r²SCAN gives anti-CdI2-type tantalum hemicarbide (r2SCAN structure) a ballistic conductance per area (across the (0001) plane) of 0.367 ×10¹⁵ S/m², a ballistic conductance per area (across the (10-10) plane) of 0.331 ×10¹⁵ S/m², a ballistic conductance per area (across the (11-20) plane) of 0.328 ×10¹⁵ S/m² and a ballistic conductance per area (across the (10-11) plane) of 0.347 ×10¹⁵ S/m².
PBEsol on r²SCAN geometries gives a substitutional copper impurity at the hafnium site in hafnium diboride (HfB2) (P6/mmm, No. 191) (remark: not checked against measurements; may not be converged with the cell's size) a solution energy (against bulk Cu and bulk Hf) of 4.96 eV.
r²SCAN on r²SCAN+rVV10 geometries predicts that an F atom (in F4Mo; bonded to Mo, and to Mo of the surface; one of 3 alike) of reacted MoF6 (split into F4Mo (on Mo) and 2 × F (on Mo)) on clean Mo(110) surface (coverage 0.89 per nm²) (remark: other products may be lower) has a Bader charge of F (ground state) of -0.70 e, a Bader charge of F (with the core hole, counting its charge) of -0.04 e, an adsorbate's gain of Bader electrons with the core hole (which overstates the charge transfer) of 0.65 and a range of the initial-state F 1s shifts over the like atoms (highest less lowest) of 0.33 eV.
HSE06 on r²SCAN+rVV10 geometries gives polar orthorhombic (Pca21) ZrO2 with Ce on 6.25% of the cation sites (clamped to the polar phase's (111) plane at +3% biaxial strain, in its own lowest orientation, one quasi-random Zr30Ce2O64 cell) (remark: not checked against measurements) a theoretical band gap (counting any defect levels) of 3.90 eV.
HSE06 on r²SCAN geometries gives a Zn atom (bonded to 4 O; 2.64 Å from the defect) at an O vacancy (charge 0; the missing O was bonded to 1 Ga and 3 Zn; nearest metals Zn at 1.7 Å, Zn at 1.8 Å, Ga at 1.8 Å, Zn at 2.6 Å and In at 3.4 Å) in InGaZnO4 in the amorphous state (remark: such values missed their lab check; a learned potential made the glass) a quadrupole coupling C_Q of ⁶⁷Zn of -23.8 MHz.
optB88-vdW//rev-vdW-DF2 predicts that Ru(cyclo[C(CHCH3)CHCHCHCH])(EtCp) adsorbed on Ru/Si-terminated CsCl-type RuSi(110) (remark: the same calculation in rev-vdW-DF2 missed its lab check) has a formation energy (against Ru(s), CH4(g) and H2(g)) of 13.66 eV.
RPBE//rev-vdW-DF2 predicts that c-C(CCH)CHCH(O)CHCH/Ru(10-11) (remark: the same calculation in rev-vdW-DF2 missed its lab check) has a formation energy (against CH4(g), H2O(g) and H2(g)) of 9.05 eV.
PBE0-D3(BJ)//ωB97X-D3(BJ) predicts that the gas-phase ion-pair formation e⁻ + SiH3CH2SiH2Me → SiH3CH2SiHCH3⁺ (rearranged) + H⁻ + e⁻ (parent molecule: 1,3-disilabutane) (remark: not checked against measurements) has a thermochemical threshold energy at 0 K of 9.38 eV.
ωB97M-V//ωB97X-D3(BJ) gives the gas-phase insertion pathway from In(CH3)3 + SiH2 to In(SiH2CH3)(CH3)2 a reaction enthalpy at 298 K of -260.0 kJ/mol, a Gibbs energy of reaction at 100 °C and 1 bar of -205.5 kJ/mol, a Gibbs energy of reaction at 200 °C and 1 bar of -190.5 kJ/mol, a Gibbs energy of reaction at 300 °C and 1 bar of -175.6 kJ/mol and a Gibbs energy of reaction at 400 °C and 1 bar of -160.7 kJ/mol.
r²SCAN-D4//ωB97X-D3(BJ) gives the vapor-phase elimination of atomic Cl from IrCl4 to give IrCl3 (remark: not checked against measurements) a bond dissociation energy at 0 K of 2.63 eV.
TASK on r²SCAN geometries predicts that 3C-SiC (F-43m) with B on 6.25% of the C sites (3.0×10²¹ cm⁻³) (periodic array of neutral dopants, at the undoped r2SCAN lattice, no spin-orbit coupling) (remark: not checked against measurements) has a shift on doping of the lowest level into which the conduction band edge splits of 0.116 eV, a spectral weight of the lowest level into which the conduction band edge splits of 67 %, a shift on doping of the second-lowest level into which the conduction band edge splits of 0.181 eV and a spectral weight of the second-lowest level into which the conduction band edge splits of 33 %.
r²SCAN+rVV10//rev-vdW-DF2 gives the loss of one H atom from adsorbed CH3CN to the Co/Si-terminated CoSi(100) surface, leaving CH2CN* and H* (remark: the same calculation in rev-vdW-DF2 missed its lab check; the slab's lower magnetic state isn't used) an activation barrier from the adsorbed reactant of 1.19 eV and an energy of the transition state relative to the gas-phase reactant of -0.33 eV.
r²SCAN predicts that the L12 Al3Sc(111) / 8.1 Si atoms per nm² / L12 Al3Sc(111) junction (listed from the bottom up, close-packed rows parallel, the two leads twinned) (remark: an idealized interface) has a net Bader charge per area of the Si of -12.5 e/nm².
r²SCAN predicts that a substitutional tellurium impurity at the oxygen site in β-gallium oxide (C2/m, No. 12) (on the O site with 3 Ga neighbours at a mean 1.91 Å, net spin 1 μB at charge +3 and 0 μB at charge +2) (remark: one charge is never the lowest (negative U); such energies were too low in their lab check) has a vertical emission energy if radiative (electron capture at charge +3) of 1.22 eV.
HSE06+rVV10 on r²SCAN+rVV10 geometries gives single Sb atom on Se-deficient freestanding monolayer 1T-HfSe2, with a closest pair of Se atoms removed from the top and bottom surfaces (remark: the same calculation in r2SCAN+rVV10 missed its lab check; may not be converged; the empty opening is metastable) a binding energy (at its deepest site, against the free atom, positive if bound) of 4.84 eV, an energy relative to the free atom (at the transition state for passing through) of -3.07 eV, an energy relative to an adatom on the pristine sheet (at its deepest site) of -4.31 eV and an energy relative to an adatom on the pristine sheet (at the transition state for passing through) of -2.54 eV.
B3LYP-D4/C-PCM predicts that the third activated complex of the reaction in which H2SO4 splits the silicon–oxygen bond of Si(OH)F2-OSiH3 (a cluster mimicking SiO2) in aqueous solution (3 further explicit waters, etchant at 1 mol/L, its parts already together, associative path; at this point: Si-O breaks) has a Si-O distance (bond to the leaving group) of 2.301 Å and a magnitude of the imaginary frequency of 162 cm-1.